Computed values

| crystal | case | functional | remark | net spin on the atom (in its Voronoi cell) [electrons] |
|---|---|---|---|---|
| ferroelectric orthorhombic hafnium(IV) oxide | F-Sc pair (FO–ScHf), charge -1, spin 1/2, on the O site with 3 Hf at a mean 2.10 Å, about C1 symmetry, nucleus: Hf with 7 O at 2.06 to 2.25 Å, 3.44 Å from the atom with the most spin | r2SCAN on HSE06 geometries | this charge is never the stable one; the electron may be partly the host's own | 0.060 |